Computed values

the cleavage of the Si–N bond in the silicon nitride model cluster Si(OH)2F-NHSiH3 by aqueous OH⁻ in the presence of N(CH3)4⁺ (3 further explicit waters, etchant at 1 mol/L, its parts already together, associative path) was studied in PBE0-D3(BJ)/SMD//B3LYP-D4 (remark: this method missed its lab check; ωB97M-V's Si-N barriers are far below those from measured etch rates), where its effective activation Gibbs energy at 25 °C (maximum rise above the lowest preceding minimum, reactants included) equals 65.0 kJ/mol and its lg(k/s⁻¹) per bond from Eyring theory at 25 °C and c(preassociated etchant) = 1 mol/L equals 1.4.
the wet-etch step in which H3PO4 and H3O⁺ in water jointly break the Si-N bond of the SiCN cluster model Si(CH3)2(NH2)-NHSiH3 (3 further explicit waters, etchant at 1 mol/L, its parts already together, an alternative to the lowest path found, associative path) was studied in ωB97M-V/SMD//B3LYP-D4 (remark: this method missed its lab check; rough, as a constrained structure stands in for a saddle; ωB97M-V's Si-N barriers are far below those from measured etch rates), where its effective activation Gibbs energy at 25 °C (maximum rise above the lowest preceding minimum, reactants included) equals 40.0 kJ/mol.
Within PBE0-D3(BJ)/SMD//B3LYP-D4, the aqueous-phase reaction of H3PO4 with SiH3–NHSiH3 (hydrogen-rich nitride or polysilazane cluster model) that breaks the Si–N bond (3 further explicit waters, etchant at 1 mol/L, associative path) (remark: this method missed its lab check; rough, as its top isn't a saddle; ωB97M-V's Si-N barriers are far below those from measured etch rates) is found to have an effective activation Gibbs energy at 25 °C (maximum rise above the lowest preceding minimum, reactants included) of 53.1 kJ/mol and a log10 of the pseudo-first-order Eyring rate constant per bond in s⁻¹ at 25 °C and 1 mol/L etchant of 3.5.
the aqueous cleavage of the Hf-N bond of Hf(NH2)3-NHHf(NH2)3 (a cluster model of a nitrogen-rich nitride of Hf) by F⁻ (3 further explicit waters, etchant at 1 mol/L, an alternative to the lowest path found, a path on which the metal first binds the new group) was studied in LC-ωPBE-D3(BJ)/SMD//B3LYP-D4 (remark: this method missed its lab check; rough, as a constrained structure stands in for a saddle; the metal has fewer neighbors than in many solids, so may react far more easily than its film; the metal may hold too few waters; ωB97M-V's barriers on metals are below measured ones; forms with a further bridge, which can be much lower, were left out), where its effective activation Gibbs energy at 25 °C (maximum rise above the lowest preceding minimum, reactants included) equals 67.8 kJ/mol.
In-As bond oxidation in an aqueous medium with H2O2 as the oxidizing agent (InAs represented by an In(OH)2(H2O)-AsH2 cluster) (4 further explicit waters, etchant at 1 mol/L, an alternative to the lowest path found, multistep oxidation) was studied in LC-ωPBE-D3(BJ)/SMD//B3LYP-D4 (remark: this method missed its lab check; the metal has fewer neighbors than in many solids, so may react far more easily than its film; the metal may hold too few waters; ωB97M-V's barriers on metals are below measured ones), where its effective activation Gibbs energy at 25 °C (maximum rise above the lowest preceding minimum, reactants included) equals 155.2 kJ/mol.
H2F3⁻ attack on a Si(OSiH3)2(OH)-OH cluster representing SiO2 with Si–O bond rupture in aqueous medium (3 further explicit waters, etchant at 1 mol/L, an alternative to the lowest path found, associative path) was studied in PBE0-D3(BJ)/SMD//B3LYP-D4 (remark: this method missed its lab check), where its effective activation Gibbs energy at 25 °C (maximum rise above the lowest preceding minimum, reactants included) equals 57.6 kJ/mol.
Within r2SCAN-D4/SMD//B3LYP-D4, the aqueous cleavage of the Si-C bond of Si(OH)3-CF3 (a cluster model of a low-k film, as made or after a plasma) by water (3 further explicit waters, in pure water, an alternative to the lowest path found, associative path) (remark: this method missed its lab check) is found to have an effective activation Gibbs energy at 25 °C (maximum rise above the lowest preceding minimum, reactants included) of 90.2 kJ/mol.
Within LC-ωPBE-D3(BJ)/SMD//B3LYP-D4, the Hf-O bond-breaking step in the wet etch of HfF3-OSi(OH)3 (cluster model of Hf silicate) by aqueous H2O2 (O-O bond retained) (3 further explicit waters, etchant at 1 mol/L, a path on which the metal first binds the new group) (remark: this method missed its lab check; B3LYP-D4 and ωB97M-V disagree, so the saddle may be misplaced; the metal has fewer neighbors than in many solids, so may react far more easily than its film; the metal may hold too few waters; ωB97M-V's barriers on metals are below measured ones; forms with a further bridge, which can be much lower, were left out) is found to have an effective activation Gibbs energy at 25 °C (maximum rise above the lowest preceding minimum, reactants included) of 45.8 kJ/mol and a log10 of the pseudo-first-order Eyring rate constant per bond in s⁻¹ at 25 °C and 1 mol/L etchant of 4.8.
the aqueous cleavage of the Si-O bond of Si-OH at a corner of the cube Si8O12, whose other corners bear H (a cluster model of SiO2) by HF (3 further explicit waters, etchant at 1 mol/L, associative path) was studied in ωB97M-V/SMD//B3LYP-D4 (remark: this method missed its lab check), where its effective activation Gibbs energy at 25 °C (maximum rise above the lowest preceding minimum, reactants included) equals 61.5 kJ/mol, its log10 of the pseudo-first-order Eyring rate constant per bond in s⁻¹ at 25 °C and 1 mol/L etchant equals 2.0 and its log_10 of the per-bond second-order Eyring rate constant (M⁻¹ s⁻¹) at 25 °C in the dilute limit equals 2.0.
the aqueous oxidation of the Si-Sb bond of Si(OH)3-SbH2 (a cluster model of antimony-doped silicon) by peracetic acid (3 further explicit waters, etchant at 1 mol/L, a third alternative to the lowest path found, multistep oxidation) was studied in PBE0-D3(BJ)/SMD//B3LYP-D4 (remark: this method missed its lab check; rough, as a constrained structure stands in for a saddle), where its effective activation Gibbs energy at 25 °C (maximum rise above the lowest preceding minimum, reactants included) equals 68.3 kJ/mol.
Within PBE0-D3(BJ)/SMD//B3LYP-D4, the aqueous cleavage of the Si-Si bond of SiH2F-SiH3 (a cluster model of silicon) by HF2⁻ with NH4⁺ (3 further explicit waters, etchant at 1 mol/L, its parts already together, an alternative to the lowest path found, associative path) (remark: this method missed its lab check) is found to have an effective activation Gibbs energy at 25 °C (maximum rise above the lowest preceding minimum, reactants included) of 78.7 kJ/mol.
the aqueous oxidation of the Si-Si bond of Si(BH3⁻)(SiH3)(OH)-SiH3 (a cluster model of silicon with boron) by H2O2 (3 further explicit waters, etchant at 1 mol/L, a second alternative to the lowest path found, multistep oxidation) was studied in LC-ωPBE-D3(BJ)/SMD//B3LYP-D4 (remark: this method missed its lab check; rough, as a constrained structure stands in for a saddle), where its effective activation Gibbs energy at 25 °C (maximum rise above the lowest preceding minimum, reactants included) equals 154.5 kJ/mol.
Within ωB97M-V/C-PCM//B3LYP-D4, HF2⁻-induced Si–Si cleavage of SiF3-SiH2SiH3 in water (cluster model for Si) (3 further explicit waters, etchant at 1 mol/L, an alternative to the lowest path found, associative path) (remark: this method missed its lab check; rough, as a constrained structure stands in for a saddle) is found to have an effective activation Gibbs energy at 25 °C (maximum rise above the lowest preceding minimum, reactants included) of 62.1 kJ/mol.
the oxidation of the Si–Si bond in the silicon cluster model Si(OH)3–SiH2F by aqueous peracetic acid (3 further explicit waters, etchant at 1 mol/L, multistep oxidation) was studied in ωB97M-V/C-PCM//B3LYP-D4 (remark: this method missed its lab check; a lower path may exist), where its effective activation Gibbs energy at 25 °C (maximum rise above the lowest preceding minimum, reactants included) equals 63.2 kJ/mol and its log10 of the pseudo-first-order Eyring rate constant per bond in s⁻¹ at 25 °C and 1 mol/L etchant equals 1.7.
the aqueous Zn(OH)(H2O)2-TeH + HBr reaction (Zn–Te cleavage, ZnTe cluster model) (3 further explicit waters, etchant at 1 mol/L, its parts already together, a path on which the metal first binds the new group) was studied in ωB97M-V/C-PCM//B3LYP-D4 (remark: this method missed its lab check; the metal has fewer neighbors than in many solids, so may react far more easily than its film; the metal may hold too few waters; ωB97M-V's barriers on metals are below measured ones), where its effective activation Gibbs energy at 25 °C (maximum rise above the lowest preceding minimum, reactants included) equals 44.2 kJ/mol and its lg(k/s⁻¹) per bond from Eyring theory at 25 °C and c(preassociated etchant) = 1 mol/L equals 5.0.
the aqueous cleavage of the Si-H bond of SiH2(NH2)-H (a cluster model of hydrogen-rich nitride or polysilazane) by HF (3 further explicit waters, etchant at 1 mol/L, a second alternative to the lowest path found, associative path) was studied in ωB97M-V/SMD//B3LYP-D4 (remark: this method missed its lab check), where its effective activation Gibbs energy at 25 °C (maximum rise above the lowest preceding minimum, reactants included) equals 117.0 kJ/mol.
Within r2SCAN-D4/SMD//B3LYP-D4, the aqueous cleavage of the Si-H bond of Si(OH)-H on an edge of a ten-atom cage cut from silicon and capped with H, as on a (100) face (a cluster model of silicon) by HF2⁻ with NH4⁺ (3 further explicit waters, etchant at 1 mol/L, its parts already together, direct path with no adduct) (remark: this method missed its lab check) is found to have an effective activation Gibbs energy at 25 °C (maximum rise above the lowest preceding minimum, reactants included) of 78.7 kJ/mol and a lg(k/s⁻¹) per bond from Eyring theory at 25 °C and c(preassociated etchant) = 1 mol/L of -1.0.
the SiF3-Si(SiH3)2GeH3 + H2O2 reaction in water (Si-Si bond oxidation, SiGe cluster model) (3 further explicit waters, etchant at 1 mol/L, multistep oxidation) was studied in ωB97M-V/SMD//B3LYP-D4 (remark: this method missed its lab check), where its effective activation Gibbs energy at 25 °C (maximum rise above the lowest preceding minimum, reactants included) equals 58.6 kJ/mol, its log10 of the pseudo-first-order Eyring rate constant per bond in s⁻¹ at 25 °C and 1 mol/L etchant equals 2.5 and its log_10 of the per-bond second-order Eyring rate constant (M⁻¹ s⁻¹) at 25 °C in the dilute limit equals 2.5.
Si-Si bond scission of SiH3-SiH3 by water in aqueous solution (silicon cluster model) (4 further explicit waters, in pure water, associative path) was studied in PBE0-D3(BJ)/SMD//B3LYP-D4 (remark: this method missed its lab check), where its effective activation Gibbs energy at 25 °C (maximum rise above the lowest preceding minimum, reactants included) equals 123.1 kJ/mol and its log10 of the per-bond transition state theory rate in s⁻¹ at 25 °C in pure H2O equals -8.8.
HF-mediated Si–N bond cleavage in the Si(OH)3-NHSiH3 cluster model of SiN_x in water (no further explicit waters, etchant at 1 mol/L, associative path) was studied in PBE0-D3(BJ)/SMD//B3LYP-D4 (remark: this method missed its lab check; ωB97M-V's Si-N barriers are far below those from measured etch rates), where its effective activation Gibbs energy at 25 °C (maximum rise above the lowest preceding minimum, reactants included) equals 50.6 kJ/mol and its log10 of the pseudo-first-order Eyring rate constant per bond in s⁻¹ at 25 °C and 1 mol/L etchant equals 3.9.
Within LC-ωPBE-D3(BJ)/SMD//B3LYP-D4, the aqueous cleavage of the Si-O bond of Si(OSiH3)2F-OSiH3 (a cluster model of SiO2) by HO2⁻ (keeping its O-O bond) (3 further explicit waters, etchant at 1 mol/L, associative path) (remark: this method missed its lab check; another of the molecules may react from a side branch more easily) is found to have an effective activation Gibbs energy at 25 °C (maximum rise above the lowest preceding minimum, reactants included) of 65.8 kJ/mol and a log10 of the pseudo-first-order Eyring rate constant per bond in s⁻¹ at 25 °C and 1 mol/L etchant of 1.3.
Within r2SCAN-D4/SMD//B3LYP-D4, the aqueous oxidation of the Si-Si bond of SiH2-SiH2 in the ring SiH2(SiH2)4 (a cluster model of amorphous silicon) by H2O2 (3 further explicit waters, etchant at 1 mol/L, multistep oxidation) (remark: this method missed its lab check) is found to have an effective activation Gibbs energy at 25 °C (maximum rise above the lowest preceding minimum, reactants included) of 84.8 kJ/mol and a log10 of the pseudo-first-order Eyring rate constant per bond in s⁻¹ at 25 °C and 1 mol/L etchant of -2.1.
NH2O⁻ attack on a Si(OSiH3)2(OH)-OSiH3 cluster representing SiO2 with Si–O bond rupture in aqueous medium (3 further explicit waters, etchant at 1 mol/L, an alternative to the lowest path found, associative path) was studied in r2SCAN-D4/SMD//B3LYP-D4 (remark: this method missed its lab check), where its effective activation Gibbs energy at 25 °C (maximum rise above the lowest preceding minimum, reactants included) equals 82.4 kJ/mol.
Within ωB97M-V/C-PCM//B3LYP-D4, Ge-Sn bond oxidation in an aqueous medium with H2O2 as the oxidizing agent (GeSn represented by a GeH2(OH)-SnH3 cluster) (3 further explicit waters, etchant at 1 mol/L, multistep oxidation) (remark: this method missed its lab check) is found to have an effective activation Gibbs energy at 25 °C (maximum rise above the lowest preceding minimum, reactants included) of 130.0 kJ/mol and a log10 of the pseudo-first-order Eyring rate constant per bond in s⁻¹ at 25 °C and 1 mol/L etchant of -10.0.